| formula | space group | functional | computed maximum gap around the Fermi energy [eV] | computed electronic gap between occupied and empty levels [eV] |
|---|---|---|---|---|
| delafossite CuAlO2 | R-3m, rhombohedral | HSEsol | 3.559 | 3.559 |
| rhombohedral indium gallium aluminum sulfide InGaAl2S6 | R3, rhombohedral | r2SCAN+D4 | 2.188 | 2.188 |
| Sc2GaAlN4 | C2/m | DD-r2SCANH | 2.480 | 2.480 |
| trigonal HgZn2Se2Te | P3m1, trigonal | r2SCAN0 | 1.811 | 1.811 |